Compound & Space group & Case & Functional & ⟨d$_{NN}$⟩ [angstrom] & Slab thickness between the outermost nuclei [angstrom] & Shortest interatomic contact [angstrom] \\
\hline
BaTeS2 & P-421m & (100) surface, 10.8 Å film & DFT-r2SCAN & 2.629 & 10.05 & 2.408 \\